reaction Al(dmap)Cl* → AlCl* + dmap* on Al-terminated NiAl(100), dmap: 1-dimethylamino-2-propoxide | rev-vdW-DF2 (remark: DFT didn't follow the whole path) | stretched Al-O bond length in the TS geometry (bond breaking) 2.63 Å | transition-state imaginary-mode wavenumber with immobile slab atoms, sign dropped 124 cm-1 | net Bader charge of the adsorbate at the transition state -1.40 e | zero-point energy correction to the forward activation energy -0.04 eV
boron nitride (space group F-43m), Mg–H defect pair (Mg_B–H_i), charge -1, spin 1/2, about C3v symmetry, nucleus: N with 4 B at 1.54 to 1.57 Å, 3.17 Å from the atom with the most spin, mean of 3 alike | hybrid DFT (HSE06) (remark: this charge is never the stable one) | isotropic hyperfine parameter A_iso of ¹⁴N 6.00 MHz | ¹⁴N anisotropic hyperfine constant b (A∥ = a + 2b) 0.54 MHz | e²Qq/h (¹⁴N) -0.53 MHz | asymmetry parameter of the electric-field-gradient (EFG) tensor 0.08 | Voronoi spin population of the atom 0.009 electrons | integrated s spin density inside the atomic PAW sphere 0.002 electrons
the aqueous cleavage of the Si-N bond of Si(NHSiH3)(OH)2-NHSiH3 (a cluster model of silicon nitride) by HF with H3O⁺, 3 further explicit waters, etchant at 1 mol/L, its parts already together, associative path | PBE0-D3(BJ)/SMD//B3LYP-D4 (remark: this method missed its lab check) | free energy of intermediate 2 (an adduct) with respect to the isolated reactants at 25 °C -15.5 kJ mol⁻¹ | relative Gibbs energy of TS2 (hydrogen transfer, 25 °C, separated reactants as zero) -12.0 kJ mol⁻¹ | G(INT3, adduct) − G(separated reactants) at 25 °C -37.2 kJ mol⁻¹
an adatom of Cr on free-standing monolayer 1T-HfS2 | hybrid DFT (HSE06) (remark: such sites, shapes and spins missed their lab check) | elevation of the chromium atom above the sheet's outer plane of atoms with charge +1 1.09 Å | Bader charge of the Cr atom in charge state +1 0.93 e | net spin magnetic moment (q = 0) 4 μB | nearest-neighbour Cr–S distance in charge state 0 2.37 Å | elevation of the chromium atom above the sheet's outer plane of atoms with charge 0 1.01 Å | Bader charge of the Cr atom in charge state 0 0.91 e
interstitial O in amorphous In-Ga-Zn oxide (In:Ga:Zn = 4:1:1), Fermi level at the conduction band minimum, against ½O2 | hybrid DFT (HSE06) (remark: a learned potential made the glass; not checked against measurements, and a related check on crystals missed) | σ(E_f) over sites, q = 0 0.24 eV | σ(E_f) over sites, q = -2 0.32 eV
a-HfO2/a-In3GaZn2O8 stack, O atom (bonded to 1 H at 0.96 Å and 3 Hf at 2.12 to 2.73 Å; bonded to the added H; 1.6 Å into the amorphous HfO2 from the interface) at interstitial H (charge +1; 0.7 Å into the amorphous HfO2 from the interface) in a stack | HSE06 ΔSCF (remark: atoms' shifts narrowly missed their lab check; one small model of the interface) | O 1s core-level shift relative to the same atom in the defect-free structure 2.40 eV
Si(100)-(2×1), with one H on each dimer atom, band of the symmetric B-H stretch of BH2 bonded to B (one mode per cell) at the reacting site after the step Si-H* + B2H6 → Si-B2H5* + H2, 1.2 nm² cell | r²SCAN+rVV10 (remark: the product may have lower forms) | mean bond distance of the stretching bonds 1.190 Å | longitudinal interatomic force constant (Cartesian IFC) of the bond 22.1 eV/Å²
gallium mononitride, Mn–Zn defect pair (Mn_Ga–Zn_Ga), charge -1, spin 2, about Cs symmetry, nucleus: Ga with 4 N at 1.91 to 1.96 Å, 3.17 Å from the atom with the most spin, mean of 2 alike | hybrid DFT (HSE06) (remark: the isotropic part lacks core polarization) | principal value of A(⁶⁹Ga) closest to zero 23.4 MHz | ⁶⁹Ga A-tensor eigenvalue of intermediate magnitude 24.0 MHz | gallium-69 hyperfine parameter along the principal axis of strongest coupling 28.3 MHz